Relaxed structures from a DFT study of Fe on Si's site near the interface of pseudomorphic Si0.75Ge0.25 on Si(001)

They can include metastable forms and reference structures, such as a clean host or a free molecule. Learned potentials proposed many of the starting structures, and made any amorphous part.

A periodic cell (FeGe30Si209, charge +3, net moment 1 μB), relaxed in r2SCAN:
240
Lattice="12.174 0 0 0 12.174 0 0 0 32.9198" pbc="T T T"
Si 7.916 0.605 0.682
Si 11.564 1.861 0.686
Si 3.039 3.039 0.707
Si 6.679 4.292 0.686
Ge 10.342 5.481 0.709
Si 1.827 6.691 0.705
Si 5.466 7.931 0.703
Ge 9.119 9.14 0.708
Ge 0.628 10.316 0.684
Si 4.27 11.571 0.71
Ge 0.014 0.03 2.085
Si 3.662 1.22 2.079
Ge 7.312 2.447 2.081
Si 10.971 3.637 2.104
Si 2.408 4.856 2.061
Si 6.105 6.112 2.055
Si 9.75 7.313 2.118
Si 1.229 8.486 2.106
Si 4.857 9.743 2.086
Si 8.473 10.982 2.086
Ge 4.247 5.504 3.436
Si 7.91 6.718 3.434
Si 1.864 0.617 3.461
Si 5.471 1.806 3.457
Si 9.162 3.036 3.471
Si 0.603 4.283 3.456
Si 11.579 7.902 3.471
Si 3.039 9.143 3.461
Si 6.67 10.361 3.456
Ge 10.308 11.576 3.489
Si 6.09 0.009 4.837
Ge 8.532 4.884 4.849
Si 3.61 7.325 4.839
Si 7.294 8.524 4.789
Si 10.971 9.717 4.826
Si 2.463 10.978 4.822
Si 9.723 1.248 4.89
Ge 1.212 2.439 4.864
Ge 4.87 3.632 4.873
Si 0.004 6.084 4.853
Si 7.89 0.645 6.219
Si 10.381 5.472 6.246
Si 1.819 6.691 6.22
Ge 5.479 7.891 6.199
Ge 9.134 9.089 6.199
Ge 0.616 10.375 6.218
Si 4.26 11.622 6.193
Si 11.537 1.831 6.263
Si 3.029 3.055 6.276
Si 6.708 4.259 6.256
Si 12.169 0.032 7.638
Si 3.655 1.228 7.612
Si 7.307 2.444 7.614
Si 10.958 3.657 7.629
Si 2.427 4.883 7.615
Si 6.08 6.06 7.617
Si 9.722 7.256 7.612
Si 1.204 8.506 7.578
Ge 4.88 9.792 7.592
Ge 8.54 10.98 7.614
Si 1.835 0.627 8.982
Si 5.479 1.853 8.966
Si 9.13 3.032 8.99
Si 0.612 4.271 8.993
Si 4.26 5.451 8.976
Si 7.903 6.656 8.97
Ge 11.552 7.925 8.999
Ge 3.002 9.158 8.988
Si 6.704 10.364 8.997
Si 10.375 11.58 9.025
Si 1.241 2.452 10.342
Si 8.497 4.852 10.342
Ge 6.116 0.034 10.375
Si 9.731 1.221 10.367
Si 4.868 3.646 10.359
Si 0.016 6.078 10.373
Ge 3.652 7.278 10.384
Ge 7.318 8.509 10.368
Si 10.948 9.763 10.41
Si 2.373 10.989 10.375
Ge 11.596 1.8 11.746
Si 3.054 3.036 11.733
Si 6.687 4.249 11.732
Ge 10.32 5.514 11.738
Si 7.951 0.634 11.785
Si 1.811 6.686 11.778
Si 5.477 7.889 11.782
Si 9.128 9.165 11.782
Si 0.604 10.341 11.772
Ge 4.222 11.581 11.759
Si 3.609 1.243 13.146
Si 7.336 2.469 13.122
Si 2.462 4.853 13.095
Si 6.089 6.062 13.112
Si 9.675 7.336 13.136
Si 1.225 8.516 13.126
Ge 10.978 3.669 13.168
Ge 4.874 9.718 13.183
Si 8.525 10.98 13.152
Si 0.008 12.136 13.161
Si 1.832 0.562 14.515
Ge 5.472 1.87 14.51
Si 9.109 3.086 14.54
Si 0.687 4.266 14.533
Fe 4.254 5.494 14.522
Si 7.869 6.708 14.54
Ge 11.536 7.941 14.515
Si 3.022 9.075 14.546
Si 6.721 10.381 14.545
Si 10.351 11.561 14.519
Si 6.078 0.004 15.926
Ge 9.718 1.228 15.906
Ge 1.23 2.407 15.917
Si 8.511 4.897 15.905
Ge 0.019 6.076 15.927
Si 7.302 8.546 15.905
Si 10.939 9.774 15.921
Si 2.432 10.927 15.904
Si 4.86 3.702 15.957
Si 3.669 7.289 15.96
Si 7.879 0.608 17.301
Si 11.553 1.831 17.313
Si 3.054 3.06 17.311
Si 6.704 4.299 17.29
Si 10.325 5.471 17.295
Si 1.85 6.696 17.324
Si 5.498 7.931 17.29
Si 9.126 9.137 17.279
Si 0.603 10.355 17.274
Si 4.248 11.561 17.267
Si 3.662 1.21 18.649
Si 7.293 2.443 18.648
Si 9.735 7.311 18.642
Si 8.511 10.955 18.649
Si 12.17 0.001 18.65
Si 10.947 3.658 18.658
Si 2.438 4.873 18.679
Si 6.088 6.107 18.662
Si 1.215 8.543 18.653
Si 4.863 9.754 18.652
Si 1.822 0.616 20.005
Si 5.477 1.833 20.013
Si 9.123 3.048 20.013
Si 0.598 4.265 20.02
Si 4.267 5.486 20.023
Si 7.918 6.706 20.017
Si 11.56 7.913 20.006
Si 3.041 9.138 20.011
Si 6.693 10.35 20.014
Si 10.342 11.564 20.006
Si 6.086 0.004 21.372
Si 9.733 1.216 21.368
Si 1.213 2.437 21.372
Si 4.869 3.655 21.378
Si 8.519 4.873 21.373
Si 12.169 6.095 21.374
Si 3.649 7.312 21.376
Si 7.301 8.527 21.377
Si 10.951 9.742 21.368
Si 2.435 10.966 21.37
Si 7.914 0.608 22.731
Si 11.561 1.826 22.728
Si 3.04 3.047 22.73
Si 6.696 4.262 22.734
Si 10.345 5.48 22.732
Si 1.822 6.7 22.732
Si 5.475 7.916 22.734
Si 9.129 9.133 22.733
Si 0.604 10.352 22.726
Si 4.26 11.571 22.73
Si 12.17 0.001 24.09
Si 3.649 1.221 24.091
Si 7.305 2.433 24.091
Si 10.955 3.652 24.09
Si 2.431 4.872 24.09
Si 6.085 6.087 24.092
Si 9.737 7.305 24.092
Si 1.214 8.527 24.09
Si 4.868 9.743 24.091
Si 8.521 10.958 24.095
Si 1.823 0.612 25.448
Si 5.477 1.826 25.447
Si 9.13 3.042 25.449
Si 0.607 4.263 25.449
Si 4.258 5.479 25.447
Si 11.562 7.916 25.449
Si 3.04 9.135 25.448
Si 7.911 6.695 25.45
Si 6.693 10.349 25.45
Si 10.347 11.567 25.453
Si 6.084 0 26.811
Si 9.74 1.218 26.816
Si 1.218 2.437 26.811
Si 4.869 3.651 26.807
Si 8.519 4.866 26.81
Si 12.172 6.088 26.81
Si 3.65 7.305 26.805
Si 7.304 8.52 26.809
Si 10.955 9.739 26.813
Si 2.434 10.96 26.809
Si 7.909 0.611 28.168
Si 11.567 1.831 28.171
Si 3.045 3.047 28.167
Si 6.691 4.259 28.168
Si 10.344 5.476 28.167
Si 1.825 6.7 28.166
Si 5.475 7.912 28.162
Si 9.127 9.134 28.169
Si 0.609 10.351 28.167
Si 4.258 11.569 28.169
Si 0.006 0.002 29.53
Si 3.654 1.222 29.533
Si 7.3 2.433 29.533
Si 10.958 3.655 29.537
Si 2.438 4.873 29.527
Si 6.079 6.084 29.527
Si 9.733 7.301 29.526
Si 1.22 8.524 29.529
Si 4.871 9.735 29.522
Si 8.52 10.959 29.533
Si 1.829 0.614 30.89
Si 5.475 1.832 30.898
Si 9.125 3.044 30.888
Si 0.616 4.268 30.888
Si 4.255 5.484 30.895
Si 7.9 6.7 30.88
Si 11.561 7.911 30.875
Si 3.052 9.129 30.885
Si 6.689 10.353 30.885
Si 10.35 11.577 30.882
Si 8.496 4.868 32.238
Si 0.019 6.098 32.245
Si 7.274 8.516 32.242
Si 10.953 9.737 32.221
Si 2.474 10.962 32.24
Si 6.087 -0.001 32.258
Si 9.744 1.221 32.258
Si 1.223 2.44 32.254
Si 4.859 3.656 32.262
Si 3.649 7.306 32.265

A periodic cell (FeGe30Si209, charge +4), relaxed in r2SCAN:
240
Lattice="12.174 0 0 0 12.174 0 0 0 32.9198" pbc="T T T"
Si 7.915 0.6 0.682
Si 11.562 1.857 0.687
Si 3.037 3.035 0.708
Si 6.678 4.286 0.686
Ge 10.341 5.476 0.708
Si 1.827 6.688 0.704
Si 5.466 7.926 0.702
Ge 9.119 9.135 0.707
Ge 0.628 10.313 0.685
Si 4.269 11.567 0.711
Ge 0.012 0.026 2.092
Si 3.658 1.217 2.086
Ge 7.31 2.442 2.087
Si 10.968 3.633 2.11
Si 2.406 4.853 2.067
Si 6.104 6.107 2.06
Si 9.749 7.307 2.122
Si 1.228 8.481 2.111
Si 4.857 9.738 2.09
Si 8.472 10.977 2.091
Ge 4.248 5.504 3.438
Si 7.911 6.716 3.437
Si 1.861 0.617 3.467
Si 5.468 1.807 3.459
Si 9.16 3.037 3.474
Si 0.602 4.283 3.459
Si 11.58 7.901 3.473
Si 3.04 9.143 3.463
Si 6.67 10.361 3.46
Ge 10.306 11.577 3.494
Si 6.088 0.01 4.846
Si 3.611 7.324 4.848
Si 7.296 8.522 4.8
Si 10.973 9.715 4.834
Si 2.464 10.976 4.832
Si 9.72 1.25 4.901
Ge 1.208 2.442 4.878
Ge 4.87 3.633 4.885
Ge 8.532 4.884 4.862
Si 0.003 6.084 4.865
Si 7.885 0.653 6.226
Si 1.824 6.695 6.229
Ge 5.483 7.895 6.207
Ge 9.139 9.093 6.207
Ge 0.618 10.38 6.225
Si 4.261 11.627 6.202
Si 11.53 1.841 6.273
Si 3.029 3.062 6.283
Si 6.705 4.266 6.263
Si 10.381 5.478 6.254
Si 0 0.04 7.648
Si 3.657 1.235 7.626
Si 7.303 2.451 7.63
Si 2.428 4.889 7.635
Si 6.078 6.064 7.638
Si 9.724 7.261 7.634
Si 1.207 8.51 7.592
Ge 4.881 9.794 7.607
Ge 8.537 10.986 7.624
Si 10.955 3.666 7.653
Si 1.834 0.647 8.993
Si 5.473 1.873 8.983
Si 9.119 3.051 9.005
Si 0.612 4.282 9.007
Si 4.261 5.459 8.995
Si 7.904 6.665 8.983
Ge 11.564 7.926 9.013
Ge 3.011 9.158 9.005
Si 6.711 10.367 9.01
Si 10.378 11.592 9.027
Ge 6.115 0.042 10.38
Si 9.73 1.231 10.375
Si 1.255 2.472 10.371
Si 4.865 3.659 10.393
Si 8.48 4.863 10.376
Si 0.033 6.088 10.406
Ge 3.655 7.285 10.417
Ge 7.309 8.511 10.395
Si 10.95 9.775 10.417
Si 2.378 11.002 10.378
Ge 11.595 1.816 11.748
Ge 10.322 5.523 11.741
Si 7.953 0.645 11.791
Si 3.048 3.082 11.775
Si 6.671 4.28 11.771
Si 1.826 6.681 11.815
Si 5.49 7.875 11.816
Si 9.14 9.172 11.787
Si 0.611 10.357 11.773
Ge 4.226 11.593 11.767
Si 3.614 1.26 13.145
Si 7.323 2.473 13.126
Si 1.234 8.538 13.129
Ge 10.972 3.681 13.184
Si 2.529 4.904 13.209
Si 6.023 6.055 13.213
Si 9.681 7.344 13.152
Ge 4.871 9.726 13.183
Si 8.523 10.986 13.157
Si 0.01 12.154 13.165
Si 1.84 0.58 14.518
Ge 5.473 1.873 14.522
Si 9.102 3.089 14.536
Si 0.68 4.278 14.529
Fe 4.274 5.483 14.518
Si 7.88 6.711 14.537
Ge 11.55 7.949 14.513
Si 10.358 11.568 14.519
Si 3.028 9.087 14.552
Si 6.728 10.376 14.552
Si 3.688 7.212 15.842
Si 6.074 0.007 15.916
Ge 9.713 1.237 15.909
Ge 1.226 2.425 15.917
Si 4.834 3.777 15.865
Si 8.504 4.903 15.91
Ge 0.013 6.08 15.935
Si 7.305 8.541 15.908
Si 10.943 9.782 15.925
Si 2.436 10.939 15.896
Si 5.476 7.91 17.247
Si 7.879 0.607 17.298
Si 11.56 1.834 17.31
Si 3.078 3.073 17.281
Si 6.68 4.292 17.258
Si 10.321 5.471 17.29
Si 1.877 6.696 17.285
Si 9.129 9.138 17.276
Si 0.615 10.362 17.272
Si 4.255 11.562 17.267
Si 12.17 0.004 18.648
Si 3.658 1.225 18.627
Si 7.28 2.457 18.63
Si 6.083 6.106 18.636
Si 9.735 7.314 18.641
Si 1.228 8.531 18.628
Si 4.863 9.736 18.625
Si 8.51 10.96 18.647
Si 10.941 3.662 18.656
Si 2.436 4.874 18.654
Si 1.834 0.619 19.994
Si 5.478 1.829 20.001
Si 9.117 3.042 20
Si 0.607 4.264 20.004
Si 4.268 5.483 20.002
Si 7.91 6.7 19.998
Si 11.574 7.91 19.988
Si 3.047 9.135 19.997
Si 6.688 10.341 19.998
Si 10.347 11.562 20.003
Si 6.084 0.001 21.358
Si 9.729 1.218 21.361
Si 1.211 2.438 21.361
Si 4.863 3.656 21.364
Si 8.511 4.874 21.361
Si 12.169 6.092 21.362
Si 3.647 7.309 21.362
Si 7.298 8.524 21.366
Si 10.957 9.737 21.358
Si 2.436 10.964 21.357
Si 7.913 0.601 22.721
Si 11.564 1.821 22.718
Si 3.042 3.042 22.72
Si 6.695 4.255 22.722
Si 10.345 5.473 22.717
Si 1.825 6.694 22.719
Si 5.476 7.909 22.721
Si 9.133 9.123 22.717
Si 0.612 10.347 22.715
Si 4.264 11.565 22.719
Si 3.647 1.217 24.082
Si 7.301 2.429 24.083
Si 10.951 3.649 24.081
Si 2.427 4.869 24.083
Si 6.079 6.083 24.084
Si 9.733 7.299 24.082
Si 1.213 8.522 24.081
Si 4.865 9.739 24.082
Si 8.521 10.952 24.084
Si 12.17 12.172 24.082
Si 1.826 0.605 25.44
Si 5.479 1.819 25.439
Si 9.131 3.035 25.441
Si 0.606 4.255 25.441
Si 4.258 5.47 25.441
Si 7.912 6.686 25.44
Si 11.563 7.907 25.439
Si 3.042 9.127 25.439
Si 6.697 10.34 25.439
Si 10.35 11.559 25.442
Si 9.738 1.211 26.808
Si 1.214 2.431 26.806
Si 4.865 3.644 26.803
Si 8.515 4.859 26.805
Si 12.167 6.082 26.805
Si 3.646 7.299 26.801
Si 7.301 8.513 26.803
Si 10.954 9.733 26.806
Si 2.432 10.954 26.804
Si 6.083 12.167 26.804
Si 7.91 0.602 28.161
Si 11.567 1.822 28.165
Si 3.045 3.038 28.163
Si 6.691 4.25 28.163
Si 10.344 5.468 28.162
Si 1.824 6.691 28.16
Si 5.476 7.903 28.156
Si 9.128 9.125 28.162
Si 0.61 10.342 28.16
Si 4.26 11.56 28.162
Si 3.652 1.214 29.531
Si 7.297 2.424 29.53
Si 10.954 3.646 29.534
Si 2.433 4.865 29.525
Si 6.074 6.076 29.525
Si 9.729 7.294 29.523
Si 1.217 8.518 29.527
Si 4.869 9.729 29.52
Si 8.518 10.952 29.53
Si 0.004 12.168 29.527
Si 1.828 0.606 30.887
Si 5.474 1.823 30.895
Si 9.124 3.036 30.885
Si 0.614 4.26 30.885
Si 4.254 5.475 30.892
Si 7.901 6.692 30.878
Si 11.562 7.904 30.872
Si 3.052 9.121 30.882
Si 6.69 10.346 30.882
Si 10.35 11.569 30.878
Si 8.493 4.86 32.238
Si 0.016 6.091 32.246
Si 7.271 8.509 32.243
Si 10.95 9.731 32.222
Si 2.473 10.956 32.241
Si 9.742 1.213 32.259
Si 1.22 2.433 32.256
Si 4.855 3.649 32.264
Si 3.646 7.299 32.265
Si 6.086 12.167 32.26

A periodic cell (FeGe30Si209), relaxed in r2SCAN:
240
Lattice="12.174 0 0 0 12.174 0 0 0 32.9198" pbc="T T T"
Si 7.918 0.593 0.696
Si 11.566 1.848 0.702
Si 3.041 3.026 0.72
Si 6.682 4.281 0.699
Ge 10.344 5.467 0.723
Si 1.831 6.678 0.715
Si 5.472 7.919 0.713
Ge 9.123 9.128 0.72
Ge 0.631 10.303 0.698
Si 4.274 11.557 0.723
Ge 0.017 0.017 2.097
Si 3.665 1.206 2.09
Ge 7.312 2.436 2.094
Si 10.97 3.624 2.119
Si 2.41 4.843 2.071
Si 6.108 6.102 2.066
Si 9.752 7.3 2.128
Si 1.232 8.472 2.116
Si 4.862 9.729 2.098
Si 8.477 10.97 2.097
Si 1.871 0.594 3.477
Si 5.476 1.782 3.475
Si 9.165 3.014 3.492
Si 0.608 4.264 3.473
Ge 4.253 5.484 3.451
Si 7.915 6.698 3.452
Si 11.584 7.881 3.485
Si 3.044 9.121 3.475
Si 6.68 10.336 3.475
Ge 10.313 11.554 3.506
Si 7.306 8.502 4.814
Si 10.977 9.693 4.841
Si 2.47 10.955 4.838
Si 9.723 1.223 4.909
Ge 1.219 2.418 4.876
Ge 4.874 3.611 4.889
Ge 8.537 4.865 4.868
Si 0.011 6.067 4.87
Si 3.618 7.306 4.854
Si 6.095 12.157 4.854
Si 7.895 0.605 6.246
Si 1.831 6.67 6.242
Ge 5.486 7.866 6.222
Ge 9.151 9.06 6.23
Ge 0.623 10.34 6.237
Si 4.268 11.588 6.214
Si 11.546 1.802 6.276
Si 3.036 3.031 6.296
Si 6.713 4.232 6.278
Si 10.389 5.451 6.265
Si 3.658 1.197 7.626
Si 7.311 2.41 7.63
Si 10.974 3.63 7.638
Si 2.438 4.86 7.637
Si 6.089 6.033 7.64
Si 9.75 7.23 7.65
Si 1.22 8.482 7.611
Ge 4.886 9.762 7.624
Ge 8.541 10.941 7.656
Si 12.168 12.172 7.651
Si 1.834 0.586 8.989
Si 5.483 1.812 8.985
Si 9.149 2.995 8.99
Si 0.619 4.251 9.011
Si 4.266 5.436 9.006
Si 7.916 6.634 8.988
Ge 3.019 9.121 9.034
Si 6.709 10.3 9.046
Ge 11.589 7.877 9.05
Si 10.386 11.546 9.057
Si 1.239 2.411 10.332
Si 8.529 4.818 10.327
Si 9.742 1.199 10.392
Si 4.876 3.615 10.367
Si 0.074 6.035 10.445
Ge 3.662 7.245 10.442
Ge 7.298 8.441 10.442
Si 10.97 9.73 10.445
Si 2.378 10.966 10.405
Ge 6.117 12.167 10.396
Si 3.028 3.025 11.716
Si 6.713 4.266 11.703
Ge 10.327 5.497 11.749
Si 7.938 0.629 11.799
Ge 11.606 1.782 11.769
Si 9.133 9.146 11.8
Si 0.63 10.294 11.815
Ge 4.233 11.545 11.798
Si 1.887 6.576 11.884
Si 5.483 7.757 11.882
Si 7.34 2.505 13.127
Si 3.591 1.253 13.154
Ge 11.002 3.668 13.189
Si 2.649 4.757 13.235
Si 5.989 5.871 13.24
Si 9.66 7.316 13.158
Si 1.267 8.451 13.161
Ge 4.865 9.65 13.213
Si 8.523 10.975 13.165
Si 0.027 12.11 13.18
Fe 4.799 3.882 13.446
Si 1.847 0.522 14.547
Ge 5.465 1.9 14.52
Si 0.735 4.237 14.52
Si 7.828 6.687 14.519
Ge 11.543 7.908 14.52
Si 6.705 10.389 14.547
Si 10.353 11.556 14.526
Si 9.11 3.118 14.55
Si 3.08 8.884 14.614
Si 4.597 4.495 15.63
Si 6.059 0.039 15.939
Ge 9.714 1.241 15.898
Ge 1.241 2.396 15.933
Si 8.498 4.929 15.923
Ge 0.047 6.045 15.937
Si 7.283 8.54 15.909
Si 10.943 9.758 15.919
Si 2.467 10.831 15.892
Si 3.764 6.976 15.992
Si 6.556 4.391 17.141
Si 3.122 3.223 17.159
Si 7.868 0.651 17.297
Si 11.549 1.845 17.31
Si 10.329 5.483 17.29
Si 1.863 6.707 17.344
Si 5.472 7.937 17.299
Si 9.115 9.146 17.268
Si 0.606 10.361 17.267
Si 4.226 11.592 17.268
Si 3.665 1.333 18.544
Si 12.17 0.015 18.635
Si 7.212 2.537 18.55
Si 9.739 7.327 18.639
Si 1.217 8.554 18.648
Si 4.86 9.778 18.639
Si 8.501 10.979 18.632
Si 10.931 3.671 18.655
Si 2.411 4.876 18.683
Si 6.103 6.133 18.663
Si 1.842 0.679 19.942
Si 5.461 1.865 19.971
Si 9.064 3.081 19.955
Si 0.581 4.275 20.024
Si 4.26 5.507 20.005
Si 7.925 6.722 20.018
Si 11.562 7.936 20.001
Si 3.039 9.168 20.003
Si 6.687 10.37 20.003
Si 10.336 11.584 19.989
Si 6.077 0.037 21.342
Si 9.701 1.249 21.326
Si 2.438 11.018 21.33
Si 1.203 2.451 21.362
Si 4.861 3.677 21.36
Si 8.515 4.888 21.366
Si 12.163 6.113 21.369
Si 3.647 7.334 21.363
Si 7.3 8.548 21.368
Si 10.945 9.764 21.358
Si 7.901 0.629 22.712
Si 11.537 1.844 22.702
Si 3.033 3.066 22.719
Si 6.688 4.278 22.724
Si 10.341 5.494 22.727
Si 1.82 6.722 22.722
Si 5.473 7.935 22.725
Si 9.126 9.153 22.728
Si 0.608 10.389 22.698
Si 4.256 11.598 22.71
Si 12.155 0.023 24.073
Si 3.645 1.241 24.081
Si 7.299 2.451 24.083
Si 10.952 3.666 24.082
Si 2.427 4.891 24.082
Si 6.08 6.105 24.084
Si 9.731 7.321 24.085
Si 1.212 8.557 24.07
Si 4.862 9.767 24.075
Si 8.512 10.98 24.083
Si 1.813 0.629 25.436
Si 5.473 1.84 25.444
Si 9.126 3.054 25.445
Si 0.605 4.275 25.444
Si 4.255 5.493 25.444
Si 7.908 6.708 25.447
Si 11.563 7.934 25.438
Si 3.038 9.153 25.437
Si 6.688 10.365 25.443
Si 10.34 11.581 25.446
Si 6.079 0.013 26.808
Si 9.735 1.231 26.812
Si 1.214 2.45 26.808
Si 4.866 3.664 26.806
Si 8.516 4.878 26.808
Si 12.169 6.104 26.803
Si 3.646 7.322 26.799
Si 7.299 8.535 26.805
Si 10.95 9.753 26.806
Si 2.426 10.976 26.801
Si 7.906 0.616 28.17
Si 11.565 1.837 28.173
Si 3.043 3.053 28.169
Si 6.69 4.265 28.171
Si 10.344 5.484 28.166
Si 1.825 6.707 28.165
Si 5.474 7.919 28.162
Si 9.126 9.14 28.169
Si 0.606 10.358 28.166
Si 4.252 11.576 28.169
Si 0.003 0.007 29.531
Si 3.65 1.227 29.536
Si 7.297 2.438 29.536
Si 10.955 3.661 29.538
Si 2.435 4.88 29.528
Si 6.076 6.091 29.528
Si 9.731 7.307 29.526
Si 1.218 8.531 29.529
Si 4.868 9.742 29.523
Si 8.519 10.965 29.534
Si 1.828 0.61 30.899
Si 5.474 1.828 30.906
Si 9.125 3.041 30.896
Si 0.616 4.266 30.895
Si 4.256 5.481 30.901
Si 7.902 6.697 30.887
Si 11.563 7.909 30.881
Si 3.052 9.126 30.892
Si 6.69 10.35 30.89
Si 10.351 11.574 30.89
Si 8.495 4.865 32.244
Si 7.275 8.514 32.247
Si 10.954 9.734 32.227
Si 2.474 10.959 32.247
Si 9.744 1.218 32.266
Si 1.221 2.437 32.261
Si 4.857 3.653 32.27
Si 0.018 6.096 32.252
Si 3.65 7.303 32.271
Si 6.088 12.17 32.264
